Computed values

Within r²SCAN, Ti₃VRu₂Si₄ (Amm2) is found to have a net magnetic moment of 0.11 μB/atom.
ZnHg3P8 (C2/m) was studied in r²SCAN+D3(BJ), where its volume equals 20.0 Å³/atom.
AgAu₂CoIn₂ (P3m1) was studied in MACE-MPA-0 (machine-learned potential), where its elastic constant C11 equals 142.3 GPa, its elastic constant C12 equals 102.0 GPa, its elastic constant C13 equals 72.29 GPa, its elastic constant C33 equals 157.3 GPa and its elastic constant C44 equals 12.05 GPa.
Within r²SCAN, SrMg₂Hg₆ (Immm) is found to have a longest distance from Hg to its first shell of neighbours of 3.873 Å.